monoclinic hafnium(IV) oxide, N incorporated on the O sublattice paired with Si incorporated on the Hf sublattice, q = +2, S = 1/2, 3-fold coordinated O site with a mean Hf–O distance of 2.08 Å, approximate C1 symmetry | r2SCAN on HSE06 geometries | net spin on all the Hf atoms: 0.00 electrons | net spin on all the N atoms: 0.73 electrons | net spin on all the O atoms: 0.27 electrons | net spin on all the Si atoms: 0.00 electrons
hafnium zirconate in Pc, Zr-site vacancy, polar orthorhombic phase, alternating Hf/Zr (001) layers, charge state -3, S = 1/2, approximately C1 symmetry | PBEsol on HSE06 geometries (remark: this charge is never the stable one) | net spin on all the Hf atoms: 0.00 electrons | net spin on all the O atoms: 1.01 electrons | net spin on all the Zr atoms: -0.01 electrons